Task: estimate the PBEsol result for Sr₂AsI (space group #166).
Answer: elastic constant C13 17.93 GPa, elastic constant C33 42.91 GPa, elastic constant C44 18.15 GPa, Poisson's ratio (Hill average) 0.245, longitudinal speed of sound in a polycrystal 3.439 km/s and transverse speed of sound in a polycrystal 2.000 km/s

Q: What does r2SCAN give for Sc₂Y₂GaN₅ (scandium yttrium gallium nitride) (space group #166)?
A: The elastic constant C13 is 93.01 GPa, the elastic constant C33 is 393.3 GPa, the elastic constant C44 is 101.4 GPa, the Poisson's ratio (Hill average) is 0.283, the longitudinal speed of sound in a polycrystal is 7.625 km/s and the transverse speed of sound in a polycrystal is 4.193 km/s.

Q: What does BEEF-vdW give for KRhS₂ (potassium rhodium sulfide) (space group #160)?
A: The elastic constant C13 is 33.80 GPa, the elastic constant C33 is 92.51 GPa, the elastic constant C44 is 26.54 GPa, the Poisson's ratio (Hill average) is 0.275, the longitudinal speed of sound in a polycrystal is 5.074 km/s and the transverse speed of sound in a polycrystal is 2.827 km/s.

Task: estimate the r2SCAN result for MgSn₃C₄N₈ (space group #166).
Answer: elastic constant C13 59.45 GPa, elastic constant C33 191.0 GPa, elastic constant C44 19.10 GPa, Poisson's ratio (Hill average) 0.346, longitudinal speed of sound in a polycrystal 5.221 km/s and transverse speed of sound in a polycrystal 2.534 km/s

Task: estimate the r2SCAN result for Ba₂CaSe₃ (barium calcium selenide) (space group #164).
Answer: elastic constant C13 29.90 GPa, elastic constant C33 70.72 GPa, elastic constant C44 32.88 GPa, Poisson's ratio (Hill average) 0.252, longitudinal speed of sound in a polycrystal 4.052 km/s and transverse speed of sound in a polycrystal 2.332 km/s

Q: What does HSE06 give for LuSiO (space group #166)?
A: The elastic constant C13 is 61.17 GPa, the elastic constant C33 is 194.1 GPa, the elastic constant C44 is 77.86 GPa, the Poisson's ratio (Hill average) is 0.241, the longitudinal speed of sound in a polycrystal is 5.377 km/s and the transverse speed of sound in a polycrystal is 3.140 km/s.

Q: What does PBEsol give for Cd₂AlIn₃S₈ (cadmium aluminum indium sulfide) (space group #166)?
A: The elastic constant C13 is 47.49 GPa, the elastic constant C33 is 126.7 GPa, the elastic constant C44 is 21.87 GPa, the Poisson's ratio (Hill average) is 0.346, the longitudinal speed of sound in a polycrystal is 4.869 km/s and the transverse speed of sound in a polycrystal is 2.361 km/s.

Task: estimate the rev-vdW-DF2 result for La₂S₂Se (space group #166).
Answer: elastic constant C13 14.19 GPa, elastic constant C33 26.32 GPa, elastic constant C44 2.27 GPa and Poisson's ratio (Hill average) 0.357